[r²SCAN+D3(BJ)] berndtite (stannic sulfide) (P-3m1), ultrathin sheet, layer count 1: ionization potential = 7.10 eV [measured: SnS2 (P-3m1): ionisation energy 6.44 eV (single crystal, 300 K, slight surface contamination, possible band bending, XPS)]